Calculated properties

[HSE06] H added to a Ga vacancy near the interface of amorphous HfO2 on amorphous InGaZnO4, at a depth of 1.0 Å in amorphous InGaZnO4 from interface 1 (remark: one site in one model; this method missed its lab check): isotropic O-17 hyperfine coupling constant of the atom with the largest spin density, charge state -1 = -51.9 MHz
[HSE06] O_i near the a-Al2O3/a-In3GaZn2O8 interface, 1.3 Å from interface 1 in a-Al2O3, bonded to 2 O for q = +2 and to 3 Al for q = -2 (remark: one site in one model; the defect moves or rebonds away from this site; its depth differs with its charge; this method missed its lab check): isotropic O-17 hyperfine coupling constant of the atom with the largest spin density, charge state -1 = -35.7 MHz
[HSE06] Zn replacing Si near the interface of an amorphous SiO2 layer on amorphous InGaZnO4, interface 1, depth 2.3 Å into a-SiO2, 4 oxygen neighbors (remark: one site in one model; this method missed its lab check): isotropic O-17 hyperfine coupling constant of the atom with the largest spin density, charge state +1 = -44.0 MHz
[HSE06] O_i near the a-ZrO2/a-Al2O3 interface, at a depth of 0.9 Å in amorphous Al2O3 from interface 1, bonded to 2 Al + 1 Zr for q = +2 and to 3 Al for q = -2 (remark: one site in one model; its depth differs with its charge; this method missed its lab check): isotropic O-17 hyperfine coupling constant of the atom with the largest spin density, charge state -1 = -89.0 MHz
[HSE06] a Ga dangling bond (backed by three N) with added OH near the interface of SiO2 on the polar faces of Al0.25Ga0.75N, 0.6 Å into the Al0.25Ga0.75N from interface 1, the metal face, (0001), of Al0.25Ga0.75N against SiO2 (remark: one site in one model; this method missed its lab check): isotropic O-17 hyperfine coupling constant of the atom with the largest spin density, charge state +1 = -38.5 MHz
[HSE06] Ga vacancy with added 3 H near the interface of amorphous Al2O3 on amorphous InGaZnO4, at a depth of 2.2 Å in amorphous InGaZnO4 from interface 1 (remark: one site in one model; this method missed its lab check): isotropic O-17 hyperfine coupling constant of the atom with the largest spin density, charge state +3 = -51.7 MHz
[HSE06] O_i near the a-HfO2/a-In2O3 interface, at a depth of 0.3 Å in amorphous HfO2 from interface 2, bonded to 1 Hf + 2 O for q = +2 and to 3 Hf for q = -2 (remark: one site in one model; its depth differs with its charge; this method missed its lab check): isotropic O-17 hyperfine coupling constant of the atom with the largest spin density, charge state -1 = -67.9 MHz
[HSE06] Zn replacing Hf near the interface of an amorphous HfO2 layer on amorphous InGa3Zn2O8, interface 2, depth 1.3 Å into a-HfO2, 6 oxygen neighbors (remark: one site in one model; this method missed its lab check): isotropic O-17 hyperfine coupling constant of the atom with the largest spin density, charge state -1 = -44.7 MHz